First-principles data

rhombohedral AgTiB in #160 by r2SCAN -> imaginary part of the interband dielectric function at 0.5 eV 61, imaginary part of the interband dielectric function at 0.75 eV 54, imaginary part of the interband dielectric function at 1 eV 69, imaginary part of the interband dielectric function at 1.25 eV 54, imaginary part of the interband dielectric function at 1.5 eV 31, imaginary part of the interband dielectric function at 2 eV 14
tetragonal AlAgCa6 in #139 by r2SCAN -> imaginary part of the interband dielectric function at 0.5 eV 71, imaginary part of the interband dielectric function at 0.75 eV 35, imaginary part of the interband dielectric function at 1 eV 21, imaginary part of the interband dielectric function at 1.25 eV 21, imaginary part of the interband dielectric function at 1.5 eV 9.2, imaginary part of the interband dielectric function at 2 eV 4.2
orthorhombic NiLaGe3 in #65 by r2SCAN -> imaginary part of the interband dielectric function at 3 eV 14, imaginary part of the interband dielectric function at 5 eV 11
CaRhAs2 in P4/nmm by r2SCAN -> imaginary part of the interband dielectric function at 0.5 eV 63, imaginary part of the interband dielectric function at 0.75 eV 32, imaginary part of the interband dielectric function at 1 eV 21, imaginary part of the interband dielectric function at 1.25 eV 21, imaginary part of the interband dielectric function at 1.5 eV 12, imaginary part of the interband dielectric function at 2 eV 11
orthorhombic GaAu3 in #63 by r2SCAN -> imaginary part of the interband dielectric function at 3 eV 7.0, imaginary part of the interband dielectric function at 5 eV 4.9
tetragonal Ru4TaY3 in #123 by r2SCAN -> imaginary part of the interband dielectric function at 3 eV 15, imaginary part of the interband dielectric function at 5 eV 12
tetragonal In8IrY2 in #123 by r2SCAN -> imaginary part of the interband dielectric function at 0.5 eV 46, imaginary part of the interband dielectric function at 0.75 eV 37, imaginary part of the interband dielectric function at 1 eV 37, imaginary part of the interband dielectric function at 1.25 eV 38, imaginary part of the interband dielectric function at 1.5 eV 33, imaginary part of the interband dielectric function at 2 eV 26
monoclinic AlAuCu4 in #12 by r2SCAN -> imaginary part of the interband dielectric function at 3 eV 9.4, imaginary part of the interband dielectric function at 5 eV 5.2
orthorhombic Ti2C (dititanium carbide) in #62 by r2SCAN -> imaginary part of the interband dielectric function at 0.5 eV 47, imaginary part of the interband dielectric function at 0.75 eV 41, imaginary part of the interband dielectric function at 1 eV 26, imaginary part of the interband dielectric function at 1.25 eV 22, imaginary part of the interband dielectric function at 1.5 eV 15, imaginary part of the interband dielectric function at 2 eV 12
orthorhombic AuNi2Ba2 in #71 by r2SCAN -> imaginary part of the interband dielectric function at 0.5 eV 48, imaginary part of the interband dielectric function at 0.75 eV 33, imaginary part of the interband dielectric function at 1 eV 21, imaginary part of the interband dielectric function at 1.25 eV 19, imaginary part of the interband dielectric function at 1.5 eV 17, imaginary part of the interband dielectric function at 2 eV 16
monoclinic AgY4Se2S in #10 by r2SCAN -> imaginary part of the interband dielectric function at 3 eV 5.0, imaginary part of the interband dielectric function at 5 eV 5.8
monoclinic ZnPt3Si5 in #15 by r2SCAN -> imaginary part of the interband dielectric function at 3 eV 8.8, imaginary part of the interband dielectric function at 5 eV 9.8